Simulation summary

BaMg₂SeS₂ (Immm, No. 71), +3% uniaxial strain along [001] by optB88-vdW => energy relative to the unstrained cell 6.193 meV/atom, uniaxial stress, positive in tension 2.246 GPa